Relaxed structures from a DFT study of interstitial O near the interface of Al2SiO5 on GaN(0001)

They can include metastable forms and reference structures, such as a clean host or a free molecule. Learned potentials proposed many of the starting structures, and made any amorphous part.

A periodic cell (Al60Ga150H8N150O153Si30, charge -2), relaxed in HSE06:
551
Lattice="11.037 11.47 0 -11.92 11.47 0 0.5053 -0.5656 23.5528" pbc="T T T"
N 4.937 6.341 0.018
N -4.227 8.559 0.035
N 7.209 8.651 0.015
N 4.067 9.335 0.018
N 1.019 10.117 0.02
N 2.722 3.966 0.148
N -3.38 5.515 0.104
N -1.177 7.823 0.099
N -10.438 10.102 0.058
N -2.093 10.85 0.075
N 9.397 10.877 0.074
N -8.298 12.377 0.051
N 3.135 12.404 0.073
N 0.02 13.135 0.071
N 2.28 15.413 0.055
N -3.865 17.041 0.065
N -1.629 19.32 0.051
N 0.556 1.679 0.209
Ga -7.794 7.503 0.507
Ga -5.59 9.827 0.54
Ga -3.47 12.179 0.477
Ga 8.015 12.17 0.526
Ga -6.517 12.962 0.459
Ga -4.359 15.219 0.544
Ga 7.153 15.151 0.531
Ga -0.744 2.933 0.615
Ga -1.584 5.957 0.643
Ga -4.749 6.787 0.64
Ga 3.596 7.551 0.596
Ga 5.843 9.877 0.585
Ga -8.628 10.541 0.587
Ga 4.945 12.949 0.578
Ga -1.249 14.486 0.633
Ga 4.1 15.94 0.554
Ga -7.42 16.023 0.621
Ga 0.986 16.749 0.585
Ga -2.042 17.482 0.567
Ga -5.226 18.344 0.603
Ga 0.155 19.79 0.634
Ga 1.416 5.261 0.67
Ga 0.589 8.312 0.695
Ga -2.539 9.058 0.724
Ga 2.798 10.596 0.667
Ga -11.772 11.417 0.651
Ga -0.337 11.378 0.711
Ga -9.659 13.641 0.732
Ga 1.793 13.674 0.693
Ga -2.986 20.566 0.675
N -7.843 7.548 2.508
N -5.613 9.873 2.516
N 8.025 12.148 2.512
N -3.445 12.151 2.471
N -6.5 12.913 2.465
N 4.935 12.917 2.543
N -4.322 15.215 2.515
N 7.15 15.198 2.52
N 4.072 15.957 2.538
N -2.096 17.505 2.541
N -0.799 2.986 2.614
N 1.427 5.293 2.622
N -1.649 6.035 2.597
N -4.747 6.799 2.594
N 3.6 7.571 2.578
N 0.558 8.338 2.62
N -2.53 9.094 2.642
N 5.826 9.878 2.557
N -8.694 10.605 2.553
N 2.737 10.628 2.603
N -0.348 11.373 2.63
N 1.84 13.665 2.619
N -1.237 14.448 2.583
N -7.403 15.988 2.586
N 0.991 16.754 2.55
N -5.201 18.29 2.571
N 0.131 19.785 2.573
N -2.981 20.565 2.61
N -0.779 22.82 2.624
N -9.58 13.668 2.673
Ga 0.537 1.689 3.186
Ga -2.561 2.462 3.171
Ga 2.76 3.997 3.22
Ga -0.337 4.747 3.231
Ga -3.429 5.506 3.187
Ga -6.527 6.274 3.162
Ga 4.951 6.302 3.184
Ga -1.211 7.809 3.248
Ga -4.319 8.586 3.206
Ga 7.156 8.599 3.188
Ga -7.383 9.328 3.161
Ga 4.071 9.345 3.206
Ga -10.467 10.109 3.202
Ga -2.134 10.895 3.224
Ga 9.367 10.89 3.198
Ga -5.2 11.654 3.161
Ga 6.273 11.653 3.185
Ga -8.25 12.387 3.195
Ga 3.186 12.408 3.232
Ga 0.076 13.174 3.245
Ga -3.016 13.938 3.16
Ga -6.086 14.697 3.156
Ga 5.394 14.701 3.177
Ga 2.309 15.47 3.182
Ga -0.778 16.241 3.186
Ga -3.875 17.004 3.159
Ga 1.452 18.522 3.199
Ga -1.647 19.286 3.189
Ga 1.874 7.055 3.267
Ga 0.987 10.116 3.268
N -2.563 2.468 5.137
N -6.532 6.286 5.127
N 4.94 6.299 5.145
N 7.147 8.596 5.143
N -7.396 9.343 5.132
N -5.199 11.652 5.13
N 6.264 11.654 5.146
N -3.003 13.933 5.123
N -6.09 14.7 5.125
N 5.384 14.706 5.136
N 2.297 15.46 5.144
N -0.78 16.229 5.138
N -3.88 16.997 5.124
N -1.656 19.298 5.144
N 0.542 1.699 5.166
N 2.744 3.999 5.18
N -0.337 4.766 5.183
N -3.433 5.526 5.151
N 1.857 7.068 5.212
N -1.219 7.833 5.197
N -4.321 8.595 5.16
N 4.054 9.357 5.165
N -10.479 10.117 5.161
N 0.972 10.125 5.21
N -2.12 10.893 5.177
N 9.359 10.893 5.153
N -8.273 12.395 5.16
N 3.17 12.407 5.184
N 0.086 13.167 5.194
N 1.432 18.526 5.15
Ga -2.108 17.509 5.746
Ga 0.099 -0.083 5.778
Ga 2.31 2.202 5.787
Ga -0.787 2.969 5.766
Ga -3.884 3.737 5.766
Ga 4.51 4.512 5.777
Ga 1.427 5.269 5.814
Ga -1.665 6.036 5.789
Ga -4.774 6.803 5.766
Ga 6.706 6.806 5.755
Ga -7.838 7.565 5.78
Ga 3.636 7.571 5.81
Ga -2.561 9.103 5.81
Ga 8.92 9.103 5.753
Ga -5.647 9.869 5.786
Ga 5.822 9.865 5.781
Ga -8.717 10.616 5.8
Ga 2.741 10.623 5.838
Ga -0.359 11.389 5.844
Ga -3.446 12.165 5.797
Ga 8.036 12.162 5.774
Ga -6.525 12.925 5.785
Ga 4.94 12.93 5.78
Ga 1.853 13.692 5.819
Ga -1.244 14.454 5.777
Ga -4.327 15.211 5.753
Ga 4.058 15.982 5.772
Ga 0.985 16.743 5.773
Ga 0.113 19.81 5.782
Ga 0.542 8.345 5.85
N 0.083 -0.082 7.742
N -0.785 2.981 7.723
N -3.893 3.743 7.719
N 4.495 4.515 7.735
N -1.657 6.047 7.738
N -4.785 6.814 7.722
N 6.69 6.804 7.705
N -7.846 7.566 7.729
N 8.91 9.104 7.699
N -5.653 9.878 7.743
N 5.806 9.866 7.732
N 8.03 12.17 7.725
N -6.538 12.936 7.739
N 4.916 12.941 7.728
N -1.24 14.454 7.731
N -4.329 15.209 7.711
N 4.04 15.987 7.727
N 0.981 16.747 7.72
N -2.105 17.51 7.69
N 0.114 19.827 7.734
N 2.303 2.204 7.765
N 1.429 5.278 7.767
N 3.63 7.572 7.757
N 0.548 8.367 7.806
N -2.562 9.104 7.77
N -8.728 10.621 7.767
N 2.725 10.622 7.801
N -0.366 11.387 7.811
N -3.439 12.169 7.752
N 1.84 13.692 7.79
Ga -2.545 2.484 8.346
Ga -3.445 5.542 8.302
Ga 7.147 8.587 8.338
Ga 6.249 11.662 8.318
Ga -0.78 16.24 8.339
Ga -3.884 17.012 8.288
Ga -1.669 19.309 8.303
Ga 0.524 1.699 8.372
Ga 2.744 3.991 8.395
Ga -0.338 4.754 8.361
Ga -6.546 6.286 8.391
Ga 4.936 6.287 8.396
Ga 1.875 7.066 8.399
Ga -1.222 7.832 8.389
Ga -4.34 8.593 8.386
Ga -7.41 9.331 8.408
Ga 4.057 9.339 8.431
Ga -10.504 10.144 8.406
Ga -2.145 10.885 8.434
Ga 9.345 10.879 8.357
Ga -5.214 11.668 8.369
Ga -8.288 12.401 8.407
Ga 3.172 12.406 8.407
Ga 0.061 13.184 8.407
Ga -2.998 13.958 8.38
Ga -6.101 14.725 8.365
Ga 5.364 14.727 8.355
Ga 2.288 15.493 8.409
Ga 1.427 18.528 8.364
Ga 0.971 10.146 8.495
N -3.432 5.555 10.225
N 6.22 11.684 10.241
N -3.872 17.034 10.212
N -1.66 19.315 10.225
N 0.505 1.698 10.333
N -2.531 2.506 10.306
N -0.325 4.751 10.318
N 1.876 7.071 10.334
N -1.197 7.82 10.338
N -4.355 8.586 10.339
N 7.134 8.578 10.272
N 9.298 10.888 10.31
N -5.222 11.699 10.303
N -2.988 13.985 10.346
N 5.354 14.746 10.302
N -6.11 14.75 10.315
N -0.775 16.244 10.281
N 4.485 17.732 10.346
N 1.414 18.526 10.293
N 2.726 3.985 10.371
N 4.924 6.269 10.356
N -7.409 9.302 10.353
N 4.052 9.32 10.386
N -10.531 10.184 10.394
N -2.187 10.889 10.406
N -8.286 12.395 10.386
N 3.158 12.401 10.371
N 0.037 13.187 10.374
N 2.265 15.502 10.388
N 0.953 10.179 10.521
Ga -3.889 3.793 10.83
Ga -1.676 6.03 10.841
Ga 7.971 12.186 10.843
Ga -2.103 17.548 10.789
Ga 2.264 2.185 10.947
Ga 1.431 5.3 10.932
Ga -4.782 6.782 10.894
Ga 6.707 6.799 10.88
Ga 5.838 9.88 10.897
Ga 4.929 12.944 10.9
Ga 1.821 13.695 10.904
Ga -4.332 15.295 10.865
Ga 0.088 19.817 10.859
Ga -0.773 2.984 10.989
Ga 4.482 4.513 11.037
Ga 0.562 8.329 10.979
Ga -2.586 9.052 11.021
Ga 8.901 9.064 10.955
Ga -5.663 9.898 10.97
Ga -8.711 10.581 11.031
Ga 11.027 11.413 10.995
Ga -3.496 12.215 10.98
Ga -6.524 12.957 10.955
Ga -1.238 14.517 10.999
Ga 0.934 16.795 11.015
Ga 3.632 7.541 11.096
Ga 2.799 10.614 11.124
Ga -0.46 11.435 11.067
Ga 4.034 15.989 11.052
Ga 3.158 18.999 11.057
H -2.442 8.845 12.533
H 9.075 8.932 12.468
O 6.082 10.14 12.637
O -2.143 17.286 12.613
O 0.329 19.694 12.648
O -3.893 3.794 12.678
O -1.733 5.613 12.672
O -4.645 6.395 12.681
O -5.549 10.36 12.698
O 7.759 12.451 12.685
O -4.333 15.372 12.722
O -5.088 17.934 12.676
O 2.214 1.966 12.815
O 1.201 5.488 12.829
O 0.933 8.185 12.815
O -8.355 10.29 12.789
O 10.588 11.819 12.821
O 4.966 13.26 12.75
O -6.451 13.377 12.808
O 1.775 13.555 12.767
O 3.084 18.486 12.804
O -0.318 3.134 12.894
O 4.099 4.196 12.894
O 3.553 7.149 12.879
O 3.292 10.524 12.9
O -0.884 11.883 12.915
O -3.606 12.589 12.858
O -0.847 14.686 12.89
O 3.729 15.611 12.937
O 0.628 16.935 12.916
Al 6.636 13.687 13.342
Al -0.322 4.832 13.395
Al -4.801 13.812 13.446
Al -3.322 5.391 13.504
Al 0.129 13.302 13.521
Al -3.686 17.002 13.471
Al -8.081 13.663 13.618
Al 3.418 13.723 13.604
Al -0.976 16.363 13.613
Al 0.536 1.675 13.685
Al 2.116 6.748 13.738
Al 8.987 11.66 13.722
Al 1.747 18.044 13.773
Al -2.464 11.672 13.909
Si 0.032 20.309 14.089
Si 0.53 8.855 14.245
Si 6.473 10.017 14.156
Si -5.137 10.115 14.214
O -3.433 10.143 14.152
O 8.167 10.093 14.185
Al 6.322 7.031 14.302
Al -5.113 7.059 14.286
O -10.38 10.314 14.281
Si -8.788 10.697 14.264
Si 4.207 4.765 14.425
Si 2.861 10.838 14.404
O -1.008 8.92 14.528
O 1.324 10.237 14.457
Si 3.856 16.223 14.47
O -3.344 7.067 14.605
O -8.128 12.17 14.557
O -2.709 16.027 14.645
O -3.833 18.518 14.644
O -1.454 20.172 14.562
O -5.564 8.638 14.672
O 3.043 12.404 14.708
O 5.526 5.555 14.819
O 5.941 8.622 14.757
O 5.13 17.08 14.835
Al -2.68 8.669 14.931
O 9.168 12.839 14.904
O 0.938 19.161 14.944
O -2.849 4.508 14.97
O 6.447 13.964 14.975
O -0.389 5.405 15.088
O 2.966 5.648 15.099
O 1.179 7.579 15.129
Al 8.843 8.612 15.111
O -4.75 14.004 15.123
O -8.042 14.734 15.095
O 2.513 16.946 15.085
O 5.988 11.163 15.151
O 0.324 13.199 15.183
O 3.669 14.718 15.166
O 0.912 1.519 15.31
O -5.621 11.202 15.279
O -0.684 17.025 15.4
O -2.221 12.225 15.493
O -8.199 10.076 15.673
O 3.513 10.287 15.862
Si -1.714 4.901 15.955
Si -2.138 16.457 16.093
Al -7.069 11.586 16.191
Al 0.099 18.356 16.309
Al 0.119 6.753 16.429
Al -1.798 1.845 16.507
O -2.797 9.16 16.547
Si 6.264 13.908 16.514
Al 0.559 12.373 16.615
Si -5.22 14.026 16.622
O 8.656 9.341 16.654
Al 5.176 10.998 16.67
Al 3.321 13.748 16.706
O -1.151 3.601 16.802
O -6.678 13.287 16.805
Al -8.449 14.03 16.826
O 0.714 10.623 16.921
O 4.972 12.907 16.879
O -1.794 15.134 16.946
O -2.739 17.65 16.934
Al 2.957 5.55 16.968
O -1.72 6.187 16.959
O -10.705 10.603 16.973
O -8.877 12.283 17.016
O 1.225 15.056 17.044
Al 1.134 1.057 17.066
Al -2.572 12.518 17.094
Al 2.392 16.411 17.071
O 1.19 5.532 17.221
O -0.724 19.544 17.195
O 1.736 2.863 17.319
Al -8.927 10.464 17.325
O 2.213 12.496 17.291
O 7.56 13.181 17.265
O 6.111 15.307 17.251
O -5.291 15.477 17.277
Al 2.611 10.734 17.389
O 1.236 17.729 17.445
O -0.666 1.081 17.502
O -0.066 8.099 17.489
O 3.927 4.175 17.623
O -4.182 13.118 17.58
O 3.592 17.802 17.647
Al 0.481 3.939 17.708
O 3.728 6.939 17.723
O 6.523 6.876 17.756
O 6.399 10.049 17.798
Al -0.294 14.807 17.777
O 3.56 15.129 17.844
O -4.649 6.75 17.914
O -7.239 10.65 17.915
O -0.704 12.898 17.9
Si -0.14 20.823 17.923
Si -3.183 9.495 18.035
Si 0.412 9.472 18.054
Si 8.048 9.726 18.068
O 4.143 10.844 18.224
O 1.529 20.438 18.229
Al -2.922 6.632 18.332
O -4.717 9.743 18.256
O -2.516 11.107 18.271
Al -3.682 18.191 18.312
O 2.036 9.326 18.419
Si -6.102 6.669 18.546
Si 5.159 6.988 18.534
Al 2.242 18.814 18.525
Al -6.428 15.662 18.581
O 8.552 11.181 18.716
Al 5.14 15.292 18.69
O -2.634 8.26 18.929
O 8.185 8.391 19.006
Al -6.218 9.767 18.996
Al 10.342 11.593 19.034
O 1.076 0.786 19.056
Al 7.356 12.828 19.077
O -1.088 21.359 19.057
O -6.812 8.053 19.177
O -0.145 4.064 19.321
O -2.594 5.179 19.285
O -0.288 10.216 19.265
Al 5.355 10.219 19.312
Al -1.184 11.67 19.3
O -0.602 15.591 19.321
Al 2.891 8.207 19.447
O 4.716 8.398 19.379
O -3.15 16.823 19.389
O 5.205 5.688 19.547
Al -4.423 13.34 19.459
O -2.762 14.058 19.472
O -2.365 2.456 19.621
O 6.009 14.069 19.649
O -5.836 14.365 19.613
O 4.982 16.848 19.594
Si -2.2 15.604 19.73
Si -1.712 3.959 19.769
O 6.369 11.564 19.867
O 2.03 6.886 20.053
O 1.692 18.344 20.06
O -4.544 11.739 20.161
O -0.795 0.774 20.843
Al 1.019 0.935 20.774
O -6.052 9.922 20.857
O -1.252 12.407 20.939
O 2.872 9.097 21.122
O 5.273 10.164 21.214
O -5.067 7.38 21.255
O -3.406 9.727 21.335
O 1.25 11.095 21.328
O 1.004 14.022 21.281
O 4.198 14.121 21.294
O 1.87 16.19 21.337
O -2.554 18.95 21.335
O 1.446 2.537 21.36
O -1.353 3.699 21.384
O 2.396 4.684 21.354
O -2.051 7.15 21.366
O 6.277 7.61 21.36
O -8.502 8.928 21.395
O 7.924 10.056 21.372
Si -4.668 10.714 21.382
O -10.005 11.077 21.4
O -4.278 13.754 21.371
Si 5.869 14.226 21.432
O -1.849 15.303 21.355
O -0.271 17.492 21.425
Al -1.979 1.923 21.529
Al -5.713 5.73 21.505
Si 2.33 6.292 21.546
Al -6.811 8.377 21.534
O 0.249 8.587 21.463
Si 6.707 11.106 21.517
O 7.193 12.929 21.528
O -7.329 13.996 21.47
Al -0.004 15.73 21.483
O 6.373 15.771 21.494
O -5.427 16.047 21.496
Si 2.078 17.81 21.507
O 3.708 18.064 21.521
O -0.144 20.114 21.456
Al 0.466 4.12 21.598
O 0.379 5.977 21.552
Al 5.555 5.993 21.573
O 3.959 6.819 21.558
Al 7.886 8.32 21.62
Al -2.527 13.647 21.55
Si -5.755 14.483 21.568
Al -3.509 8.03 21.684
Al 4.654 8.55 21.692
Si -9.891 9.562 21.841
Si 1.473 9.599 21.821
Al 0.371 12.491 21.775
Al 2.627 14.666 21.758
Si -1.056 18.825 21.835
Al 3.047 3.144 21.873
Si -0.571 7.246 21.908
H -2.891 4.951 22.638
H -1.603 10.201 22.611
H 9.907 10.307 22.605
H -7.909 11.832 22.591
H 3.626 11.821 22.608
H -3.392 16.483 22.6
N -4.729 11.087 23.191
N 2.301 6.5 23.426
N 6.696 11.111 23.391
N -2.475 13.393 23.442
N 5.881 14.097 23.401
N 1.908 17.978 23.355
N -2 1.887 23.454
N 0.228 4.145 23.546
N -5.947 5.664 23.514
N -6.795 8.715 23.473
N -5.626 14.201 23.458
N -0.223 15.635 23.485
